DFT results

* c-diindium trioxide, oxygen monovacancy (V_O), charge +2, no free-carrier scattering, 1e20 defects/cm³: r²SCAN + T-matrix and Boltzmann transport (remark: this method missed its lab check on dopants that give free carriers; the defect's scattering is probably a little low; the change in the bonds probably reaches beyond the atoms calculated; a lower structure may have been missed; this charge state may not be the stable one) lattice thermal conductivity at 200 K 18.4 W/(m K), lattice thermal conductivity at 400 K 8.70 W/(m K), lattice thermal conductivity at 600 K 5.94 W/(m K)
* zinc-blende AlP (F-43m), Ge on P's site, charge -1, no free-carrier scattering, 1e20 defects/cm³: r²SCAN + T-matrix and Boltzmann transport (remark: this method missed its lab check on dopants that give free carriers; the defect's scattering is probably a little low) lattice thermal conductivity at 200 K 83.9 W/(m K), lattice thermal conductivity at 400 K 45.0 W/(m K), lattice thermal conductivity at 600 K 31.2 W/(m K)
* rocksalt magnesium monoxide, selenium-for-oxygen substitution (SeO), neutral, 1e20 defects/cm³: PBEsol (partly with r²SCAN force constants) + T-matrix and Boltzmann transport (remark: the same calculation in r2SCAN missed its lab check) lattice thermal conductivity at 200 K 53.0 W/(m K), lattice thermal conductivity at 400 K 28.8 W/(m K), lattice thermal conductivity at 600 K 19.5 W/(m K)
* wurtzite aluminium nitride, phosphorus-for-aluminum substitution (PAl), charge -2, P relaxed off the site, no free-carrier scattering, 1e20 defects/cm³, averaged over directions: PBEsol (partly with r²SCAN force constants) + T-matrix and Boltzmann transport (remark: the same calculation in r2SCAN missed its lab check on dopants that give free carriers; the defect's scattering is probably a little low) lattice thermal conductivity at 200 K 106 W/(m K), lattice thermal conductivity at 400 K 71.3 W/(m K), lattice thermal conductivity at 600 K 55.5 W/(m K)